Simulation summary

crystal, symmetry, system, theory, calculated band gap [eV]
MgCdZnSe2S, "P1, #1", -, mBJ, 2.87
Ca2MnO3, "Immm, #71", under uniaxial strain of +1.2% in the [010] direction, DFT (PBEsol), 1.47